First-principles data

Within DFT (PBE), ordered W0.5Mo0.5 (Cmmm) is found to have a density of states within about 0.2 eV of the Fermi level of 0.541 states/eV per atom and a mean Fermi velocity of 7.523 10⁵ m/s. NbSe2 (P63/mmc) was studied in r2SCAN+rVV10, where its density of states within about 0.2 eV of the Fermi level equals 0.881 states/eV per atom.